Relaxed structures from a DFT study of an O vacancy near the interface of Hf0.5Zr0.5O2/SiO2 on Si(001)

They can include metastable forms and reference structures, such as a clean host or a free molecule. Learned potentials proposed many of the starting structures, and made any amorphous part.

A periodic cell (H4Hf17O129Si122Zr16, charge -1, net moment 1 μB), relaxed in r2SCAN:
288
Lattice="10.8885 0 0 0 10.8885 0 1.0861 -0.355 38.0228" pbc="T T T"
O 2.887 2.754 0.173
O 8.351 8.133 0.217
Si 9.496 9.287 0.246
Si 4.065 3.883 0.279
Si 1.627 1.752 0.435
Si 2.042 7.068 0.369
Si 4.145 9.407 0.404
Si 7.235 6.988 0.503
Si 7.549 1.822 0.566
Si 9.23 3.607 0.599
Si 0.289 8.183 1.531
Si 2.88 0.078 1.611
Si 5.722 2.824 1.649
Si 8.541 0.052 1.707
Si 3.079 5.498 1.72
Si 5.679 8.231 1.741
Si 8.362 5.413 1.798
Si 0.146 2.803 1.863
Si 4.326 1.414 2.969
Si 9.839 6.832 2.99
Si 1.581 9.563 2.993
Si 7.088 9.611 3.038
Si 1.614 4.197 3.071
Si 4.393 6.841 3.127
Si 9.833 1.329 3.196
Si 6.978 4.139 3.16
Si 5.692 0.073 4.377
Si 8.405 2.747 4.441
Si 2.989 2.781 4.371
Si 0.275 5.538 4.438
Si 2.97 8.233 4.383
Si 8.464 8.21 4.361
Si 0.32 -0.009 4.489
Si 5.706 5.514 4.533
Si 1.67 1.419 5.785
Si 7.04 1.407 5.783
Si 4.312 4.128 5.8
Si 9.795 4.138 5.77
Si 1.63 6.894 5.781
Si 7.122 6.885 5.801
Si 9.798 9.543 5.79
Si 4.349 9.592 5.755
Si 8.433 0.048 7.109
Si 0.283 2.783 7.127
Si 5.704 2.784 7.138
Si 2.977 5.527 7.132
Si 5.733 8.249 7.132
Si 3.025 0.073 7.155
Si 8.463 5.504 7.16
Si 0.276 8.214 7.162
Si 4.382 1.439 8.526
Si 9.788 1.416 8.47
Si 7.072 4.138 8.495
Si 1.63 4.173 8.49
Si 4.367 6.87 8.485
Si 9.82 6.861 8.534
Si 1.647 9.587 8.495
Si 7.101 9.604 8.503
Si 11.143 0.048 9.823
Si 8.428 2.768 9.849
Si 3.028 2.854 9.839
Si 5.776 0.095 9.867
Si 0.283 5.5 9.891
Si 5.724 5.511 9.852
Si 3.033 8.246 9.855
Si 8.452 8.238 9.872
Si 1.632 1.459 11.081
Si 9.76 4.139 11.208
Si 1.671 6.881 11.213
Si 7.077 6.872 11.21
Si 4.439 9.609 11.195
Si 7.105 1.435 11.291
Si 4.396 4.18 11.271
Si 9.799 9.603 11.253
Si 3.061 0.181 12.392
Si 11.143 2.731 12.468
Si 8.406 5.512 12.582
Si 3.052 5.588 12.614
Si 5.786 8.249 12.608
Si 11.201 8.238 12.566
Si 8.435 0.04 12.676
Si 5.764 2.826 12.665
Si 1.624 4.12 13.745
Si 1.766 9.686 13.712
Si 4.366 1.42 13.932
Si 9.821 6.862 13.903
Si 9.847 1.401 13.96
Si 4.368 6.998 14.033
Si 7.075 4.207 14.081
Si 7.13 9.549 14.111
Si 0.651 0.251 15.135
Si 2.712 2.605 15.12
Si 11.01 5.249 15.094
Si 3.459 8.909 15.13
Si 8.779 3.038 15.249
Si 5.254 10.511 15.175
Si 5.917 5.876 15.383
Si 8.355 7.91 15.421
O 1.653 1.455 15.591
O 9.916 4.15 15.686
O 7.152 6.868 15.794
H 0.89 5.891 16.181
O 3.09 3.381 16.493
O 11.329 10.29 16.517
H 5.498 0.007 16.595
O 8.214 2.321 16.604
O 2.799 8.901 16.642
O 5.127 5.601 16.787
O 9.116 8.19 16.847
Si 1.49 9.438 17.444
O 6.637 3.899 17.905
O 0.691 8.119 17.888
O 10.069 6.004 18.034
Si 7.925 2.937 18.085
Si 2.63 3.478 18.052
Si 10.059 7.616 18.057
O 1.154 4.173 18.178
Si 5.369 4.858 18.211
O 9.338 3.579 18.561
O 2.546 2.004 18.68
O 3.929 4.248 18.689
O 1.985 10.324 18.687
Si 10.576 4.639 18.773
O 7.392 1.827 19.098
O 5.889 5.819 19.405
O 9.573 8.184 19.485
Si 1.943 0.801 19.571
O 11.262 1.139 19.885
O 6.24 10.477 19.949
Si 7.278 0.778 20.313
O 10.734 4.877 20.343
O 8.854 0.227 20.419
Si 8.627 8.582 20.744
O 2.762 0.616 20.921
Si 6.395 5.521 20.933
Si 10.171 0.961 21.049
O 7.889 4.946 21.091
Hf 5.846 9.112 21.333
O 5.35 4.452 21.59
O 6.357 7.004 21.617
O 6.9 1.374 21.742
O 3.12 5.81 21.671
O 9.917 2.359 21.882
O 4.037 8.297 21.933
Zr 9.674 4.457 21.955
O 1.377 7.804 21.959
O 2.978 3.166 22.21
O 9.402 8.266 22.155
O 10.632 0.02 22.283
Si 3.883 4.491 22.25
Si 2.838 7.263 22.33
O 4.836 10.571 22.629
Hf 3.146 1.019 22.815
O 7.065 9.445 22.832
O 11.331 4.842 23.139
Zr 11.314 9.088 23.164
Zr 7.493 7.349 23.433
O 2.254 9.963 23.356
O 1.433 1.829 23.534
Hf 6.511 0.647 23.606
O 4.894 1.969 23.762
O 3.825 4.712 23.892
Hf 10.338 1.485 23.971
O 8.322 1.702 24.038
O 6.769 5.34 23.991
O 3.054 7.274 24
O 9.066 4.27 24.071
Hf 1.821 3.785 24.178
Zr 4.158 9.214 24.151
O 5.651 7.675 24.283
O 11.315 7.706 24.68
Zr 10.255 5.837 24.837
O 10.575 10.589 24.813
Zr 7.465 3.497 25.014
O 8.657 7.42 25.008
O 3.484 0.332 25.117
Hf 5.099 5.894 25.07
O 5.9 10.12 25.069
O 11.011 2.956 25.295
O 1.275 5.375 25.536
O 6.564 1.563 25.65
Zr 4.515 2.145 25.804
O 2.666 2.965 25.903
O 5.563 3.988 25.917
Hf 2.012 7.244 26.004
O 3.521 8.717 26.074
O 3.683 6.021 26.529
O 6.601 6.275 26.55
O 8.527 9.686 26.619
O 9.682 5.92 26.763
Hf 10.421 10.397 26.848
Zr 6.697 10.585 26.846
O 1.117 9.047 26.932
O 1.362 0.739 26.998
O 7.924 3.66 26.958
Hf 8.211 7.53 26.998
Zr 2.924 10.423 26.96
O 9.853 1.431 27.106
Hf 0.87 2.679 27.179
O 4.656 0.75 27.425
O 6.445 8.731 27.714
Zr 6.45 4.834 27.977
O 1.773 6.795 28.09
O 9.853 7.854 28.226
O 7.222 1.047 28.312
O 10.34 3.843 28.301
O 4.862 3.518 28.44
O 2.205 3.684 28.38
Hf 8.806 2.444 28.454
Zr 3.262 5.436 28.502
O 7.964 6.06 28.733
Hf 9.906 5.78 28.883
O 2.7 9.611 28.947
O 5.106 6.313 28.969
O 10.53 10.284 28.963
Zr 11.645 8.456 29.055
Zr 5.545 1.781 29.295
O 0.852 1.819 29.497
O 7.236 3.398 29.506
Hf 5.681 8.242 29.507
O 5.312 10.386 29.78
O 3.654 1.424 29.989
Hf 2.307 2.913 30.284
O 11.048 6.869 30.252
O 9.188 1.821 30.374
O 2.828 5.042 30.439
O 7.303 8.149 30.495
Hf 3.489 10.28 30.605
Zr 10.823 0.442 30.68
O 9.512 4.608 30.854
O 4.316 8.396 31.013
O 0.901 9.315 30.988
O 5.798 2.439 31.354
Zr 7.875 3.19 31.493
O 1.93 0.802 31.738
O 1.018 3.631 31.767
Si 7.669 8.379 32.045
Si 10.547 4.451 32.072
O 3.472 3.329 32.162
O 7.051 4.913 32.187
Hf 11.134 7.811 32.218
O 9.137 7.833 32.306
O 9.845 0.075 32.431
O 2.355 7.17 32.384
O 7.424 9.928 32.424
Zr 2.481 5.137 32.548
Si 4.795 2.554 32.627
O 11.183 5.767 32.747
O 7.759 1.679 32.782
O 3.198 9.8 32.834
O 6.474 7.573 32.897
Si 8.366 0.215 33.051
Si 2.73 0.435 33.118
O 4.235 1.095 33.074
O 4.709 5.913 33.075
Hf 4.031 7.918 33.056
O 9.744 3.546 33.194
Si 6.356 5.916 33.209
O 5.417 3.3 33.947
O 11.195 8.677 34.019
O 1.915 0.748 34.451
O 2.406 5.179 34.534
O 7.178 5.809 34.625
O 8.211 0.032 34.68
Si 9.97 3.413 34.839
O 3.389 7.606 34.933
O 11.494 2.859 35.199
O 8.781 2.485 35.39
O 9.625 4.886 35.405
O 9.252 7.45 35.352
Si 10.753 8.119 35.448
O 3.471 2.544 35.46
Si 5.097 2.799 35.472
Si 2.423 6.44 35.541
Si 1.948 1.94 35.552
Si 8.48 6.042 35.573
Si 7.788 1.228 35.674
O 6.179 1.574 35.661
O 11.807 6.963 35.869
O 5.442 3.833 36.698
O 10.814 9.234 36.672
O 1.876 1.269 37.034
O 2.882 5.893 37.013
O 7.874 6.003 37.088
O 8.146 0.778 37.183
H 5.879 9.621 37.216
H 10.821 3.693 37.309
O 4.152 7.912 37.958

A periodic cell (H4Hf17O129Si122Zr16, charge +2), relaxed in HSE06:
288
Lattice="10.8885 0 0 0 10.8885 0 1.0861 -0.355 38.0228" pbc="T T T"
O 2.842 2.735 0.17
O 8.313 8.118 0.202
Si 4.023 3.854 0.33
Si 9.448 9.278 0.293
Si 1.994 7.074 0.417
Si 4.087 9.404 0.442
Si 1.589 1.741 0.486
Si 7.179 7.001 0.529
Si 7.491 1.798 0.613
Si 9.156 3.579 0.648
Si 0.231 8.169 1.571
Si 8.478 0.029 1.745
Si 2.823 0.063 1.652
Si 5.663 2.791 1.691
Si 3.022 5.48 1.742
Si 8.291 5.405 1.812
Si 5.62 8.225 1.771
Si 0.089 2.789 1.891
Si 4.262 1.394 3.007
Si 9.771 6.812 3.011
Si 1.519 9.55 3.025
Si 1.552 4.185 3.094
Si 4.337 6.823 3.147
Si 7.024 9.594 3.072
Si 9.776 1.311 3.219
Si 6.917 4.126 3.178
Si 5.626 0.052 4.404
Si 2.921 2.764 4.391
Si 2.907 8.211 4.399
Si 8.398 8.188 4.381
Si 0.254 -0.028 4.514
Si 8.343 2.731 4.452
Si 0.206 5.52 4.454
Si 5.641 5.491 4.55
Si 1.603 1.4 5.799
Si 6.975 1.392 5.792
Si 4.246 4.107 5.81
Si 9.729 4.118 5.78
Si 1.562 6.875 5.791
Si 7.055 6.862 5.814
Si 9.729 9.521 5.803
Si 4.28 9.567 5.772
Si 8.362 0.028 7.111
Si 0.213 2.76 7.132
Si 5.632 2.759 7.144
Si 2.908 5.503 7.132
Si 5.661 8.22 7.138
Si 2.952 0.048 7.163
Si 8.394 5.48 7.166
Si 0.204 8.193 7.168
Si 4.312 1.409 8.527
Si 9.716 1.394 8.468
Si 1.565 4.147 8.484
Si 6.999 4.115 8.492
Si 4.291 6.842 8.484
Si 9.748 6.84 8.536
Si 1.568 9.566 8.498
Si 7.028 9.581 8.495
Si 11.059 0.024 9.822
Si 8.352 2.742 9.838
Si 2.953 2.82 9.832
Si 5.646 5.48 9.845
Si 2.953 8.218 9.844
Si 5.701 0.058 9.86
Si 11.111 5.477 9.873
Si 8.373 8.22 9.863
Si 1.556 1.427 11.074
Si 9.699 4.116 11.171
Si 1.595 6.858 11.204
Si 6.991 6.855 11.187
Si 4.357 9.571 11.181
Si 7.033 1.398 11.271
Si 4.32 4.14 11.258
Si 9.708 9.587 11.251
Si 2.981 0.135 12.377
Si 11.058 2.704 12.443
Si 8.356 5.506 12.518
Si 11.115 8.22 12.545
Si 5.687 2.769 12.636
Si 2.977 5.553 12.588
Si 5.688 8.21 12.599
Si 8.339 0.016 12.683
Si 1.533 4.102 13.709
Si 1.684 9.645 13.704
Si 4.288 1.361 13.912
Si 9.776 1.378 13.949
Si 9.723 6.866 13.88
Si 7.051 4.169 13.972
Si 4.292 6.931 14.026
Si 6.994 9.528 14.104
Si 2.632 2.567 15.043
Si 10.927 5.26 15.043
Si 0.587 0.235 15.114
Si 3.31 8.786 15.142
Si 8.735 3.057 15.199
Si 5.095 10.433 15.198
Si 5.917 5.787 15.277
Si 8.229 7.91 15.387
O 1.58 1.442 15.583
O 9.845 4.174 15.701
O 7.079 6.82 15.794
H 0.784 5.924 16.138
O 3.047 3.348 16.418
O 11.265 10.306 16.533
H 5.369 -0.053 16.611
O 8.141 2.385 16.584
O 2.516 8.615 16.612
O 5.24 5.264 16.674
O 8.952 8.257 16.848
Si 1.375 9.407 17.441
Si 2.549 3.496 17.932
O 1.077 4.216 18.027
Si 7.935 2.857 18.096
Si 5.311 4.673 18.147
O 9.971 6.141 18.089
Si 9.796 7.749 18.123
O 6.477 3.538 18.246
O 11.271 8.393 18.229
O 2.447 2.059 18.648
O 9.275 3.668 18.565
O 3.816 4.247 18.636
Si 10.536 4.72 18.616
O 2.168 10.302 18.551
O 7.84 1.562 19.082
O 5.812 5.752 19.26
Si 2.022 0.746 19.433
O 8.991 8.22 19.512
O 11.301 0.895 19.759
O 6.419 10.268 19.877
Si 7.425 0.583 20.249
O 10.812 4.897 20.211
O 9.014 -0.176 20.546
Si 6.326 5.389 20.745
O 2.848 0.628 20.82
O 7.776 4.709 20.877
Si 9.012 9.008 20.903
Si 10.339 0.851 21.004
Hf 5.702 8.96 21.2
O 5.31 4.344 21.493
O 6.313 6.861 21.466
O 9.855 2.251 21.623
Zr 9.618 4.339 21.566
O 3.932 8.238 21.636
O 7.151 1.202 21.683
O 3.112 5.747 21.767
O 7.669 8.862 21.845
O 10.164 8.736 21.916
O 2.932 3.158 22.243
O 10.955 0.207 22.333
Si 3.91 4.431 22.255
Si 2.946 7.214 22.412
O 1.42 7.624 22.359
O 9.286 6.072 22.627
O 5.212 10.384 22.575
Hf 3.216 1.029 22.698
O 10.979 4.256 23.221
Zr 7.585 7.059 23.222
Zr 0.673 9.264 23.264
O 2.584 10.009 23.363
Hf 6.603 0.946 23.609
O 1.618 1.737 23.663
O 4.894 1.945 23.654
Hf 10.466 1.658 23.908
O 3.96 4.635 23.898
O 8.467 2.323 23.996
O 6.901 5.28 23.95
O 3.396 7.285 24.028
O 5.853 7.722 24.11
Hf 1.89 3.745 24.238
Zr 10.487 6.109 24.294
Zr 4.435 9.29 24.291
O 8.819 7.617 24.695
O 10.506 -0.141 24.81
O 11.442 7.923 24.812
O 6.472 10.175 24.783
Hf 5.132 5.953 25.04
Zr 7.717 3.823 25.226
O 1.367 5.513 25.192
O 3.962 0.233 25.27
O 11.112 2.875 25.401
O 6.671 1.664 25.6
O 9.204 5.312 25.586
Zr 4.638 2.258 25.837
O 2.758 2.98 25.906
O 5.709 4.077 25.907
Hf 2.137 7.263 26.09
O 3.607 8.72 26.069
O 3.767 5.97 26.484
O 6.694 6.376 26.506
Hf 8.546 7.252 26.671
O 8.626 9.418 26.836
Hf 10.575 10.376 26.849
Zr 6.939 10.626 26.756
O 1.538 0.673 26.976
O 1.297 9.08 27.017
Zr 3.181 10.437 27.089
O 7.893 3.668 27.173
O 9.945 1.348 27.252
Hf 0.961 2.593 27.303
O 4.626 1.12 27.519
O 10.335 7.131 27.619
O 5.765 9.359 27.613
Zr 6.532 4.955 28.093
O 2.107 6.896 28.138
O 7.259 1.064 28.291
O 10.382 3.885 28.269
O 2.244 3.721 28.399
Hf 8.833 2.417 28.542
O 4.941 3.767 28.551
Zr 3.45 5.412 28.59
O 8.187 6.11 28.575
O 5.228 6.49 28.937
O 10.586 10.079 28.934
O 2.908 9.645 29.018
Hf 10.031 5.693 29.087
Zr 1.019 8.461 29.063
Zr 5.584 1.818 29.368
O 0.891 1.795 29.454
Hf 5.599 8.498 29.458
O 7.295 3.419 29.593
O 5.371 -0.232 29.975
O 3.661 1.557 30.023
O 11.108 6.982 30.197
Hf 2.29 2.979 30.338
O 7.304 8.342 30.307
O 9.266 1.813 30.402
O 2.837 5.092 30.429
Zr 10.858 0.394 30.674
Hf 3.532 10.449 30.748
O 9.575 4.644 30.922
O 4.396 8.568 31.049
O 1.045 9.362 30.962
O 5.83 2.476 31.407
Zr 7.899 3.208 31.589
O 1.884 0.869 31.753
O 1.046 3.706 31.825
Si 7.707 8.428 31.884
O 3.504 3.417 32.141
O 9.191 7.887 32.062
Si 10.581 4.508 32.182
O 7.061 4.914 32.194
Hf 11.175 7.908 32.263
O 9.884 0.027 32.372
O 2.407 7.233 32.36
O 7.474 9.939 32.388
Zr 2.538 5.211 32.606
Si 4.787 2.599 32.65
O 11.218 5.866 32.744
O 6.555 7.577 32.726
O 7.84 1.662 32.76
O 3.138 9.86 32.864
O 4.169 1.126 32.983
Si 8.416 0.192 33.057
O 4.738 6 33.061
Hf 4.048 7.987 33.102
Si 2.661 0.494 33.167
Si 6.391 5.974 33.183
O 9.754 3.61 33.256
O 5.393 3.302 33.977
O 11.121 8.746 34.026
O 1.842 0.803 34.472
O 2.435 5.248 34.532
O 7.171 5.893 34.599
O 8.251 0.036 34.67
Si 9.96 3.445 34.93
O 3.396 7.651 34.929
O 11.496 2.921 35.239
O 9.234 7.476 35.324
O 3.463 2.522 35.444
O 8.776 2.477 35.38
O 9.573 4.917 35.447
Si 5.092 2.776 35.516
Si 10.714 8.164 35.48
O 6.184 1.549 35.611
Si 1.927 1.97 35.617
Si 8.444 6.092 35.608
Si 2.423 6.498 35.575
Si 7.793 1.216 35.693
O 11.797 7.01 35.791
O 5.434 3.788 36.735
O 10.788 9.24 36.707
O 2.836 5.933 37.024
O 1.851 1.269 37.059
O 7.804 6.059 37.087
O 8.127 0.778 37.191
H 5.812 9.621 37.248
H 10.712 3.634 37.333
O 4.093 7.915 37.983

A periodic cell (H4Hf17O129Si122Zr16), relaxed in HSE06:
288
Lattice="10.8885 0 0 0 10.8885 0 1.0861 -0.355 38.0228" pbc="T T T"
O 2.897 2.717 0.165
O 8.365 8.101 0.23
Si 4.064 3.852 0.295
Si 9.498 9.263 0.28
Si 1.633 1.726 0.439
Si 2.045 7.056 0.379
Si 4.151 9.386 0.441
Si 7.239 6.97 0.522
Si 7.543 1.8 0.594
Si 9.22 3.574 0.638
Si 2.878 0.054 1.635
Si 0.292 8.156 1.558
Si 8.53 0.021 1.728
Si 5.716 2.795 1.675
Si 3.071 5.467 1.726
Si 8.357 5.388 1.821
Si 5.683 8.201 1.77
Si 0.151 2.767 1.875
Si 4.325 1.383 2.995
Si 9.842 6.799 3.014
Si 1.585 9.534 3.018
Si 1.616 4.162 3.088
Si 4.394 6.801 3.143
Si 7.091 9.576 3.07
Si 9.837 1.293 3.209
Si 6.978 4.109 3.181
Si 5.694 0.04 4.401
Si 2.992 2.749 4.396
Si 2.976 8.196 4.4
Si 8.47 8.175 4.39
Si 8.411 2.713 4.454
Si 0.278 5.5 4.457
Si 0.32 10.845 4.511
Si 5.705 5.477 4.556
Si 1.675 1.379 5.807
Si 7.05 1.372 5.801
Si 4.32 4.089 5.824
Si 9.801 4.097 5.789
Si 7.127 6.844 5.825
Si 1.639 6.854 5.799
Si 9.808 9.505 5.818
Si 4.355 9.551 5.777
Si 8.442 0.014 7.131
Si 0.289 2.741 7.149
Si 3.03 0.029 7.176
Si 5.716 2.744 7.16
Si 2.987 5.488 7.153
Si 8.471 5.46 7.182
Si 0.289 8.172 7.184
Si 5.739 8.208 7.155
Si 4.396 1.392 8.543
Si 9.8 1.374 8.499
Si 1.639 4.131 8.507
Si 7.086 4.092 8.523
Si 4.378 6.824 8.511
Si 1.662 9.538 8.523
Si 7.115 9.562 8.52
Si 9.832 6.817 8.554
Si 11.149 -0.007 9.847
Si 3.04 2.808 9.848
Si 5.791 0.048 9.885
Si 8.444 2.726 9.886
Si 0.298 5.457 9.91
Si 5.742 5.469 9.878
Si 3.048 8.195 9.889
Si 8.466 8.197 9.889
Si 1.649 1.406 11.085
Si 9.78 4.107 11.239
Si 1.679 6.829 11.248
Si 7.098 6.837 11.234
Si 4.471 9.552 11.219
Si 7.126 1.372 11.318
Si 4.407 4.13 11.281
Si 9.81 9.546 11.286
Si 3.077 0.118 12.389
Si 11.162 2.675 12.471
Si 3.071 5.533 12.634
Si 8.44 5.502 12.616
Si 11.206 8.181 12.612
Si 8.445 -0.033 12.72
Si 5.778 2.772 12.664
Si 5.827 8.21 12.653
Si 1.79 9.631 13.725
Si 1.647 4.048 13.752
Si 4.395 1.339 13.914
Si 9.877 1.34 13.963
Si 9.842 6.828 14.005
Si 4.394 6.949 14.044
Si 7.098 4.168 14.054
Si 7.175 9.473 14.21
Si 2.747 2.509 15.091
Si 11.033 5.162 15.109
Si 3.471 8.846 15.149
Si 0.675 0.186 15.151
Si 8.782 2.983 15.212
Si 5.264 10.448 15.196
Si 5.952 5.816 15.373
O 1.679 1.387 15.609
Si 8.398 7.833 15.621
O 9.923 4.071 15.694
O 7.175 6.784 15.865
H 0.921 5.778 16.203
O 8.141 2.256 16.531
O 3.198 3.27 16.453
O 11.339 10.211 16.531
H 5.472 -0.022 16.611
O 5.136 5.485 16.749
O 2.79 8.814 16.659
O 9.072 8.025 17.133
Si 1.485 9.35 17.459
Si 7.876 2.792 18.035
Si 2.69 3.359 17.984
O 6.638 3.822 17.978
O 0.695 8.041 17.951
O 1.172 3.961 18.062
O 10.155 5.821 18.064
Si 5.368 4.793 18.186
Si 10.124 7.426 18.253
O 9.315 3.385 18.522
O 2.641 1.889 18.625
O 3.927 4.188 18.674
Si 10.605 4.389 18.683
O 1.977 10.234 18.718
O 7.291 1.634 18.976
O 5.877 5.822 19.336
Si 1.999 0.739 19.541
O 9.872 7.753 19.841
O 11.361 1.141 19.937
O 6.429 10.185 19.898
Si 7.34 0.615 20.22
O 8.933 0.291 20.339
O 10.82 4.525 20.262
O 2.863 0.614 20.882
Si 6.386 5.623 20.863
Si 10.199 0.983 21.027
O 7.831 4.962 21.117
Hf 5.616 9.133 21.324
O 6.462 7.177 21.438
Si 10.239 7.24 21.384
O 6.841 1.2 21.633
O 5.238 4.715 21.587
O 2.847 5.861 21.631
O 3.771 8.309 21.609
Zr 9.689 4.521 21.848
O 1.033 7.805 21.823
O 9.94 2.372 21.88
O 2.968 3.245 22.227
Si 3.765 4.642 22.206
Si 2.602 7.357 22.198
O 10.592 0.078 22.321
O 9.547 8.276 22.483
O 4.758 10.525 22.641
O 7.025 9.427 22.71
Hf 3.103 1.087 22.76
O 11.286 4.865 23.162
O 2.184 10.016 23.299
Zr 7.39 7.494 23.369
Zr 11.19 9.293 23.4
Hf 6.485 0.657 23.541
O 1.41 1.885 23.518
O 4.857 1.944 23.693
O 3.719 4.895 23.843
O 2.813 7.484 23.848
Hf 10.293 1.603 23.902
O 6.705 5.48 23.907
O 8.264 1.873 23.964
O 8.978 4.537 23.96
O 5.481 7.733 24.109
Hf 1.8 3.842 24.165
Zr 4.017 9.291 24.188
O 10.516 -0.199 24.822
O 11.231 7.772 24.785
Zr 10.253 5.899 24.864
Zr 7.439 3.606 24.952
Hf 5.088 5.932 25.037
O 8.561 7.419 24.952
O 5.898 10.137 25.02
O 3.447 0.334 25.11
O 10.953 3.036 25.266
O 1.24 5.429 25.548
O 6.539 1.593 25.584
Zr 4.503 2.149 25.738
O 5.524 4 25.752
O 2.66 2.99 25.855
Hf 1.975 7.292 26.046
O 3.474 8.766 26.085
O 3.65 6.088 26.485
O 6.569 6.309 26.512
O 8.508 9.748 26.586
O 9.663 5.968 26.739
Zr 6.668 -0.246 26.803
O 7.872 3.725 26.896
Hf 10.389 10.47 26.902
O 1.347 0.798 26.979
Hf 8.189 7.586 26.961
O 1.099 9.129 26.952
Zr 2.884 10.477 27
O 9.85 1.502 27.109
Hf 0.846 2.742 27.162
O 4.639 0.798 27.375
O 6.445 8.786 27.676
Zr 6.453 4.908 27.976
O 1.782 6.865 28.093
O 9.846 7.9 28.186
O 7.189 1.126 28.252
O 2.198 3.739 28.341
O 10.312 3.913 28.27
Hf 8.776 2.515 28.436
O 4.881 3.589 28.377
Zr 3.262 5.481 28.486
O 7.943 6.138 28.697
Hf 9.886 5.842 28.886
O 5.099 6.368 28.926
O 2.667 9.688 28.963
O 10.498 10.336 28.96
Zr 11.616 8.512 29.067
Zr 5.537 1.856 29.261
O 11.724 1.878 29.479
O 7.228 3.475 29.481
Hf 5.688 8.305 29.488
O 5.316 10.449 29.723
O 3.659 1.494 29.942
O 11.031 6.923 30.223
O 9.166 1.877 30.332
Hf 2.296 2.97 30.261
O 2.831 5.083 30.393
O 7.299 8.21 30.481
Hf 3.521 10.353 30.601
Zr 10.812 0.503 30.676
O 9.511 4.651 30.849
O 4.335 8.471 30.987
O 11.715 9.365 30.975
O 5.795 2.496 31.317
Zr 7.867 3.24 31.487
O 1.92 0.843 31.699
O 1.026 3.693 31.742
Si 7.671 8.428 32.033
O 3.477 3.391 32.121
Si 10.549 4.494 32.069
O 7.052 4.946 32.189
Hf 11.125 7.861 32.239
O 2.366 7.212 32.349
O 9.136 7.877 32.277
O 9.837 0.155 32.4
O 7.435 9.976 32.406
Zr 2.485 5.188 32.537
Si 4.788 2.602 32.598
O 7.754 1.728 32.739
O 11.194 5.814 32.718
O 3.183 9.845 32.791
O 6.483 7.616 32.878
Si 8.362 0.27 33.037
O 4.218 1.13 32.985
Hf 4.031 7.961 33.05
Si 2.714 0.479 33.089
O 4.721 5.969 33.052
O 9.765 3.584 33.188
Si 6.366 5.962 33.208
O 5.398 3.312 33.933
O 11.168 8.712 34.029
O 1.909 0.787 34.419
O 2.424 5.234 34.495
O 7.181 5.855 34.619
O 8.217 0.078 34.655
Si 9.982 3.438 34.844
O 3.394 7.646 34.907
O 11.505 2.884 35.199
O 3.474 2.547 35.437
O 8.793 2.503 35.365
O 9.62 4.908 35.396
O 9.255 7.465 35.355
Si 5.098 2.806 35.471
Si 2.437 6.477 35.533
Si 10.748 8.14 35.467
O 6.192 1.591 35.627
Si 1.952 1.952 35.556
Si 8.479 6.064 35.587
Si 7.799 1.256 35.677
O 11.817 6.985 35.831
O 5.439 3.815 36.708
O 10.819 9.225 36.703
O 1.893 1.26 37.021
O 2.889 5.923 36.992
O 7.876 6.009 37.092
O 8.153 0.807 37.177
H 10.781 3.643 37.329
H 5.888 9.601 37.255
O 4.159 7.897 37.984
